Formula & Symmetry & Method & Result \\
\hline
Ag5Mg3F12 & P-62m & r²SCAN & rms displacement along one axis at 0 K (Ag) 0.050 Å; rms displacement along one axis at 0 K (Mg) 0.053 Å; rms displacement along one axis at 0 K (F) 0.066 Å \\
MgSi$_{2}$B$_{12}$ & #62 & r²SCAN & rms displacement along one axis at 0 K (Mg) 0.057 Å; rms displacement along one axis at 0 K (Si) 0.041 Å; rms displacement along one axis at 0 K (B) 0.051 Å \\
Y$_{4}$O$_{4}$S$_{3}$ & #38 & r²SCAN & rms displacement along one axis at 0 K (Y) 0.036 Å; rms displacement along one axis at 0 K (O) 0.053 Å; rms displacement along one axis at 0 K (S) 0.054 Å \\
monoclinic NaSbS$_{2}$ & - & r²SCAN & rms displacement along one axis at 0 K (Na) 0.076 Å; rms displacement along one axis at 0 K (Sb) 0.044 Å; rms displacement along one axis at 0 K (S) 0.059 Å \\
Ir3Ge7-type Mo$_{3}$Sb$_{7}$ & - & r²SCAN & rms displacement along one axis at 0 K (Mo) 0.033 Å; rms displacement along one axis at 0 K (Sb) 0.037 Å \\
HgCdTe2 & P3m1 & r²SCAN+rVV10 & rms displacement along one axis at 0 K (Hg) 0.049 Å; rms displacement along one axis at 0 K (Cd) 0.050 Å; rms displacement along one axis at 0 K (Te) 0.043 Å \\
CsSr(N3)3 & C2/c & r²SCAN & rms displacement along one axis at 0 K (Cs) 0.051 Å; rms displacement along one axis at 0 K (Sr) 0.044 Å; rms displacement along one axis at 0 K (N) 0.074 Å \\
Ba$_{2}$BeP$_{2}$ & #72 & r²SCAN+rVV10 & rms displacement along one axis at 0 K (Ba) 0.041 Å; rms displacement along one axis at 0 K (Be) 0.073 Å; rms displacement along one axis at 0 K (P) 0.054 Å \\